Computed values

According to DFT-r2SCAN, Y2ScCu3 [P4/mmm] has an a-axis length of 3.393 Å, a unit-cell edge length c of 10.14 Å, a calculated density of 5.880 g/cc, a mean nearest-neighbor separation of 2.890 Å and a minimum nearest-neighbour distance of 2.801 Å. At the DFT-r2SCAN level, Ta4CoIr3Ge4 [Pm] shows a Co–neighbour distance averaged over the 4 closest atoms of 2.381 Å and an Ir–neighbour distance averaged over the 4 closest atoms of 2.470 Å. At the PET-MAD-S 1.6 (machine-learned potential) level, ordered Ta0.5Nb1.5C(1 0 0) [Pmn2_1] (slab thickness = 4.6 Å) shows a surface formation energy of 3.29 J/m2. According to WC, a neutral Na vacancy defect in NaBiTi2O6 [P4mm] (40-atom supercell, referenced to the pure elements) (remark: doubtful: it includes the strain energy of another functional's geometry) has an energy of formation of 4.46 eV. According to DFT-r2SCAN, CaLaPdAg [Pm] has a Debye temperature from elastic constants of 195.8 K. According to DFT-HSE06, the (100) surface of Mg4RhNi [I422] (12.4 Å film) (remark: doubtful: it includes the strain energy of another functional's geometry) has a surface formation energy of 1.43 J/m2. According to DFT-r2SCAN, Y3AuAl3Si2(10-10) [P-62m] (slab thickness = 17.9 Å) has a surface formation energy of 1.11 J/m2. According to TASK, the (110) surface of AgAlO2 [I-42d] (8.7 Å film) has an ionisation energy of 5.74 eV.